Calculated properties

Within r2SCAN, FeCo5 (Cm) is found to have a magnetic moment of 1.86 μB per atom.